DFT results

Calculations on C12H10Cl3NO3S (P2_1/m) with r2SCAN+rVV10 shifted to the HSE06 gap yield a refractive index in the long-wavelength limit of 1.77, an electronic part of the relative permittivity (εel) of 3.14, a RI at 589 nm of 1.81, a long-wavelength birefringence of 0.403, a Δn(589 nm) of 0.453 and a reciprocal dispersive power of 25.

With r2SCAN+U, we obtain for NiSiF6 (R-3) a principal EFG component Vzz at the Ni site of -0.199 ×10²¹ V/m², a ηQ(Ni) of 0.00, a magnitude of the Ni quadrupole coupling constant of 0.778 MHz, a highest Ni NQR frequency of 0.389 MHz, a principal EFG component Vzz at the Si site of -0.12 ×10²¹ V/m² and a ηQ(Si) of 0.00.

Calculations on Au4Mg2SrY (R-3m) with DFT (r2SCAN) yield a DOS at the Fermi level (SOC included) of 0.42 per eV per atom.

Calculations on Mn3Pd12Sb (P4/mmm) with DFT (r2SCAN) yield a Mn 3d projected DOS at the Fermi level (states/eV per Mn atom) of 0.17, a Pd 4d projected DOS at the Fermi level (states/eV per Pd atom) of 0.61, a Sb 5s projected DOS at the Fermi level (states/eV per Sb atom) of 0.050 and a Sb 5p projected DOS at the Fermi level (states/eV per Sb atom) of 0.24.

With DFT (r2SCAN), we obtain for Cu2Ge4NbZr (P4mm) a DOS at the Fermi level of 0.18 per eV per atom.

With DFT (r2SCAN), we obtain for Zr4SnC2 (Cmcm) a C 2p PDOS per atom integrated over occupied states of 3.3 and an occupied C 2p band center relative to the Fermi level of -2.92 eV.

Calculations on ordered Mg0.5Cd0.5Te (P3m1) with hybrid DFT (HSE06) yield a calculated electronic band gap of 1.83 eV.

Calculations on Hf2InPt2 (P4/mbm) with DFT (r2SCAN) yield a mean interband ε″ (800–2500 nm) of 34.

With r2SCAN+rVV10, we obtain for 121Sb Mössbauer spectroscopy of InSb2Se (R3m) a mean isomer shift δ with respect to InSb of -2.50 mm/s.

Calculations on Pd12Cu3Au (P4/mmm) with DFT (r2SCAN) (remark: metallic, and in good metals electrons carry most of the heat) yield a bulk-to-shear modulus ratio of 3.57, a compressional wave velocity of 4.54 km s⁻¹, a speed of sound (transverse waves) of 2.05 km s⁻¹, a vm of 2.31 km s⁻¹, a Debye temperature θD of 282 K and a glass limit of κ_lat of 0.81 W m⁻¹ K⁻¹.

With r2SCAN+rVV10, we obtain for FeLaP (P4/nmm) a resistivity–mean free path product along the worst axis of 82.2 ×10⁻¹⁶ Ω m².

Calculations on Au2Bi2Mg5 (Cmce) with DFT (r2SCAN) yield an unscreened Drude plasma frequency ħω_p of 3.53 eV, a lowest bare plasma energy over all polarisations of 3.33 eV, a first (lowest) plasmon energy of 11.48 eV, a localized surface plasmon resonance quality factor −ε1/ε2 at 633 nm of 0.38, a solar energy absorption of an opaque layer of 32 % and a visible transmittance T_vis at a film thickness of 10 nm of 16 %.